DFT results

[DFT (PBE)] tetragonal Pb2SbNbO6 (P4/mmm, no. 123) (remark: doubtful: it includes the strain energy of another functional's geometry): ΔEf = -1.59 eV/atom
[DFT (PBEsol)] hexagonal Ba2CuSe3 (P-6, no. 174): ΔEf = -0.98 eV/atom
[DFT (PBEsol)] monoclinic ordered W0.75Mo0.25Si2 (C2/m, no. 12): ΔEf = -0.48 eV/atom
[AM05] orthorhombic Co2RuPdSi8 (Pmm2, no. 25) (remark: doubtful: it includes the strain energy of another functional's geometry): ΔEf = -0.47 eV/atom
[PW91] monoclinic PdHgP4 (Pc, no. 7): ΔEf = -0.12 eV/atom
[DFT (PBEsol)] rhombohedral Sc2InAlO6 (R3, no. 146) (remark: doubtful: it includes the strain energy of another functional's geometry): ΔEf = -2.95 eV/atom
[PET-OMat-S (machine-learned potential)] orthorhombic FePtB2 (Imma, no. 74): ΔEf = -0.08 eV/atom
[SCAN] hexagonal ordered Si0.5Ge0.5 (P-6m2, no. 187) (remark: doubtful: it includes the strain energy of another functional's geometry): ΔEf = 0.03 eV/atom
[PET-OMAD-S+D3(BJ) (machine-learned potential)] tetragonal YSc4N5 (I4/m, no. 87): ΔEf = -2.15 eV/atom
[DFT (PBE)] HfZr3S8 (P-43m): ΔEf = -1.36 eV/atom
[DFT-LDA] Cd3ZnSe4 (Pc) (remark: doubtful: it includes the strain energy of another functional's geometry): ΔEf = -0.54 eV/atom
[DFT-LDA] rhombohedral HgGaSSe (R3m, no. 160): ΔEf = -0.22 eV/atom